Simulation summary

formula; system; theory; remark; result
bare W(110); "Co atom (in C6H5CoO; bonded to 6 C, and to 3 W of the surface) of reacted CoCp(CO)2 (split into C6H5CoO (on W) and CO (on W)), coverage 0.88 per nm²"; PBEsol ΔSCF on r2SCAN+rVV10 geometries; "not checked against measurements; other products may be lower; less sure for a transition metal in a compound"; core-level Co 2p3/2 binding-energy shift (relative to Co bonded to 7 C in gaseous CoCp(CO)2, after adding the adsorbate-free surface's work function) -2.59 eV
bare Co(0001) surface; "surface Co atom (bonded to 9 Co, and to Cl and Mo of the adsorbate; level with the adsorbate-free surface's top heavy atom; one of 4 alike) beside reacted MoCl5 (split into Cl4Mo (on Co) and Cl (on Co)), at a coverage of 1.19/nm²"; PBEsol ΔSCF on r2SCAN+rVV10 geometries; "its lab check passed, but had no case like this; other products may be lower; about the mean of a spin-split line"; core-level Co 2p3/2 binding-energy shift (relative to the substrate's own line) -0.33 eV
uncovered (111) face of CoSi2 with a terminal silicon–cobalt–silicon trilayer; "Co atom (in C4CoO4; bonded to 4 C, and to Si of the surface; Co-C 1.76 to 1.83 Å, Co-surface Si 2.46 Å) of reacted Co2(CO)8 (split into 2 × C4CoO4 (on Co and Si)), at a coverage of 0.91/nm²"; r2SCAN ΔSCF on r2SCAN+rVV10 geometries; "not checked against measurements; other products may be lower; less sure for a transition metal in a compound"; "core-level Co 2p3/2 binding-energy shift (relative to Co bonded to 5 C and Co in gaseous Co2(CO)8, after adding the adsorbate-free surface's work function) -1.77 eV; initial-state part of the Co 2p3/2 shift (relative to Co bonded to 5 C and Co in gaseous Co2(CO)8, after adding the adsorbate-free surface's work function) 0.42 eV; final-state (screening) part of the Co 2p3/2 shift (relative to Co bonded to 5 C and Co in gaseous Co2(CO)8, after adding the adsorbate-free surface's work function) -2.19 eV"
non-crystalline SiO2 carrying 4.1 OH per nm² of surface; "Co atom (in a molecule with no bond to the surface; bonded to 7 C) of intact adsorbed CoCp(CO)2, at a coverage of 0.69/nm²"; HSE06 ΔSCF on r2SCAN+rVV10 geometries; "not checked against measurements; one small patch, and a learned potential made the glass; the surface is metastable, as it has a lower form; less sure for a transition metal in a compound"; core-level Co 2p3/2 binding-energy shift (relative to Co bonded to 7 C in gaseous CoCp(CO)2) -0.18 eV
gaseous dicobalt hexacarbonyl tert-butylacetylene (CCTBA); "Co atom (bonded to 5 C and Co; one of 2 alike), isolated-molecule calculation"; r2SCAN ΔSCF on r2SCAN+rVV10 geometries; less sure for a transition metal in a compound; "core-level Co 2p3/2 binding-energy shift (relative to Co bonded to 7 C in gaseous CoCp(CO)2) 0.37 eV; initial-state part of the Co 2p3/2 shift (relative to Co bonded to 7 C in gaseous CoCp(CO)2) 1.18 eV; final-state (screening) part of the Co 2p3/2 shift (relative to Co bonded to 7 C in gaseous CoCp(CO)2) -0.81 eV"
pristine RuAl (110) facet; Co atom (bonded to 7 C, and to 2 Al of the surface) of intact adsorbed CoCp(CO)2, at a coverage of 1.00/nm²; RPBE ΔSCF on r2SCAN+rVV10 geometries; "not checked against measurements; less sure for a transition metal in a compound"; core-level Co 2p3/2 binding-energy shift (relative to Co bonded to 7 C in gaseous CoCp(CO)2, after adding the adsorbate-free surface's work function) -2.71 eV
pristine surface of amorphous InGaZnO4; "Co atom (bonded to 5 C and Co; one of 2 alike) of intact adsorbed dicobalt hexacarbonyl tert-butylacetylene, at a coverage of 0.86/nm²"; PBEsol ΔSCF on r2SCAN+rVV10 geometries; "not checked against measurements; one small patch, and a learned potential made the glass; less sure for a transition metal in a compound"; core-level Co 2p3/2 binding-energy shift (relative to Co bonded to 5 C and Co in gaseous CCTBA) -0.25 eV
Mo(110), with half a layer of O in threefold hollows (2×1); Co atom (bonded to 7 C) of intact adsorbed CoCp(CO)2, coverage 0.89 per nm²; RPBE ΔSCF on r2SCAN+rVV10 geometries; "not checked against measurements; less sure for a transition metal in a compound"; core-level Co 2p3/2 binding-energy shift (relative to Co bonded to 7 C in gaseous CoCp(CO)2, after adding the adsorbate-free surface's work function) -2.20 eV
clean (010) face of orthorhombic NiSi (Pnma, shortest axis b); Co atom (bonded to 4 C, and to 2 Si and 2 Ni of the surface) of intact adsorbed CoCp(CO)2, at a coverage of 0.89/nm²; RPBE ΔSCF on r2SCAN+rVV10 geometries; "not checked against measurements; the thin slab distorts; the surface is metastable, as it has a lower form; partly dissociated, with a bond stretched by over 18%; a bond of the surface opens; less sure for a transition metal in a compound"; core-level Co 2p3/2 binding-energy shift (relative to Co bonded to 7 C in gaseous CoCp(CO)2, after adding the adsorbate-free surface's work function) -2.96 eV
bare C54-TiSi2(001); Co atom (bonded to 7 C, and to Si and Ti of the surface) of intact adsorbed CoCp(CO)2, coverage 0.64 per nm²; r2SCAN ΔSCF on r2SCAN+rVV10 geometries; "not checked against measurements; the thin slab distorts; the surface is metastable, as it has a lower form; at best metastable, as a reacted form is lower; a bond of the surface opens; less sure for a transition metal in a compound"; "core-level Co 2p3/2 binding-energy shift (relative to Co bonded to 7 C in gaseous CoCp(CO)2, after adding the adsorbate-free surface's work function) -3.29 eV; initial-state part of the Co 2p3/2 shift (relative to Co bonded to 7 C in gaseous CoCp(CO)2, after adding the adsorbate-free surface's work function) -0.21 eV; final-state (screening) part of the Co 2p3/2 shift (relative to Co bonded to 7 C in gaseous CoCp(CO)2, after adding the adsorbate-free surface's work function) -3.08 eV"